Calculated properties

| formula | space group | case | method | remark | result |
|---|---|---|---|---|---|
| non-crystalline InGaZnO4 formed by cooling at 3 kelvin per picosecond | - | Ga atom (bonded to 4 O; 3.90 Å from the defect) at interstitial H (charge -1; as a hydroxyl; nearest metals Zn at 2.5 Å, Zn at 2.6 Å, Ga at 2.7 Å, Zn at 2.8 Å and Ga at 3.2 Å) | r2SCAN | not checked against measurements; a learned potential made the glass; metals trap two of the electrons, and in HSE06 such forms are almost never as stable as charge +1; includes a lasting rearrangement of the glass; without the cell's charged background, about 0.2 eV higher per unit of positive charge; with the core hole its sign may differ | Ga 1s binding energy shift in the initial-state approximation, relative to the Ga mean in the pristine film 0.12 eV; change in the atom's initial-state Ga 1s binding energy on introducing the defect 0.22 eV |
| Hf0.5Zr0.5O2 (polar orthorhombic Pca2₁) doped with Er on 6.25% of the cation sublattice and charge-balanced by vacancies on 1.56% of O sites | - | (111) film at 0% biaxial strain, one quasi-random Hf15Zr15Er2O63 cell | r²SCAN+rVV10 | - | V per cation 33.85 Å³; avg. polar displacement of anions vs. ideal fluorite lattice sites 0.272 Å; mean biaxial stress (tension positive) 0.2 GPa |
| bare TiN(100) | - | surface Ti atom (bonded to H and 5 N; 0.1 Å above the adsorbate-free surface's top heavy atom) beside adsorbed atomic H, coverage 0.86 per nm² | r²SCAN+rVV10 | - | length of the Ti–H bond 1.76 Å; shortest Ti-N bond distance 2.13 Å; length of the longest titanium–nitrogen bond 2.22 Å |
| diamond cubic Si | Fd-3m | V on Si's site, charge -1, 2 unpaired electrons, no free-carrier scattering, 1e20 defects/cm³ | r²SCAN + T-matrix and Boltzmann transport | this method missed its lab check on dopants that give free carriers; leaves out scattering by the defect's spin or reorientation | κ_ph at T = 200 K 127 W/(m·K); κ_ph at T = 400 K 65.9 W/(m·K); κ_ph at T = 600 K 45.7 W/(m·K) |
| OH-terminated amorphous HfO2 (6.7 OH nm⁻²) | - | reaction MoO2Cl2 → MoO2Cl* + Cl*, 1.19 nm² cell | rev-vdW-DF2//r²SCAN+rVV10 | not checked against measurements; one patch of a glass that a learned potential made; other bonds change too | reaction energy from the separated reactants to the adsorbed products -1.47 eV |
| a-InGaZnO (In:Ga:Zn = 3:1:1) | - | Zn atom (bonded to 4 O; 3.42 Å from the defect) at interstitial H (charge -1; as a hydroxyl; nearest metals In at 2.7 Å, In at 2.8 Å, In at 2.9 Å, Ga at 2.9 Å and Zn at 3.1 Å) | LAK on r²SCAN geometries | such values missed their lab check; a learned potential made the glass; it may ionize in a larger cell; metals trap two of the electrons, and in HSE06 such forms are almost never as stable as charge +1; includes a lasting rearrangement of the glass | ⁶⁷Zn NQCC (C_Q) 34.7 MHz |
| adsorbed Mo cluster of size n = 4 on Rh(111) | - | lowest heaped or upright form | PBEsol | - | smallest Mo-Mo separation within the cluster 2.39 Å; shortest distance to a surface Rh atom 2.44 Å; Σq_Bader over the cluster atoms 1.57 e; net spin magnetization of the cluster by Hirshfeld partitioning 0.0 μ_B; E_adh, frozen free-cluster reference (positive = bound) 13.02 eV |
| amorphous In-Ga-Zn oxide (In:Ga:Zn = 1:1:4) | - | Zn atom (neighbours O at 1.93, 1.93 and 2.04 Å; nearest metal Zn at 2.95 Å; 1.99 Å from the defect) at an O vacancy (charge +1; the missing O was bonded to 2 In and 2 Zn; nearest metals In at 1.7 Å, Zn at 2.0 Å, Zn at 2.3 Å, Ga at 3.0 Å and In at 3.1 Å) | r2SCAN | a learned potential made the glass; this form is never the stable one in HSE06 | s-channel spin population in the atom's projector augmented-wave sphere 0.015 electrons; on-site p spin magnetisation within the PAW radius 0.021 electrons; on-site d spin population (PAW sphere) 0.014 electrons |
| 4H-SiC | P63mc | Ir on C's site, 4H polytype, quasi-cubic (k) C site, charge +1, no free-carrier scattering, averaged over directions | HSE06 (partly with r²SCAN force constants) + T-matrix and Boltzmann transport | the same calculation in r2SCAN missed its lab check on dopants that give free carriers; the defect's scattering is probably a little low; rough, as it's largely extrapolated to long waves; from a small supercell, whose images affect the defect strongly | lattice thermal conductivity at 300 K for a defect concentration of 1 × 10²¹ cm⁻³ 32.1 W/(m·K) |
| RuAl (ruthenium aluminide) | Pm-3m | step running parallel to [011] on Al-terminated (100) terraces, unreconstructed, one layer high, from the vicinal (6 -1 1) surface with terraces 12.6 Å wide, second lowest-energy edge termination in PBEsol at midway chemical potentials, whose least coordinated atom is Al with 4 neighbours, with 1 more Al atom per period than the crystal and its terraces would have | r²SCAN+rVV10 on rescaled PBEsol geometries | this method missed its lab check | step formation energy per period at chemical potentials midway between the elemental limits 2061 meV; step energy per unit length at chemical potentials midway between the pure-element limits 488.9 meV/Å; step formation energy per period in the Ru-rich limit (μ_Ru of pure Ru) 2761 meV; step formation energy per period in the Al-rich limit (μ_Al of pure Al) 1360 meV |
| beta-Ga2O3 | C2/m | N on O's site next to a vacancy of Ga, charge -1, spin 1/2, on the Ga site with 4 O at a mean 1.84 Å and the O site with 3 Ga at a mean 1.87 Å, about C1 symmetry, nucleus: Ga with 6 O at 1.93 to 2.05 Å, 2.9 Å from the atom with the most spin | HSE06 | this charge is never the stable one; the isotropic part lacks core polarization | gallium-69 contact hyperfine constant 15.9 MHz; anisotropic part (A∥ − a_iso)/2 of the ⁶⁹Ga hyperfine interaction 2.36 MHz |
| α-quartz silicon dioxide | - | pair made of the O self-interstitial and substitutional C on the Si site (O_i–C_Si), in its lowest form at each charge | r2SCAN | not checked against measurements | donor level (0/+) above E_v 0.95 eV; rate of change with pressure of E_T − E_V for the (+1/0) level 0 meV/GPa; ∂(E_CBM − ε(+1/0))/∂P 93 meV/GPa |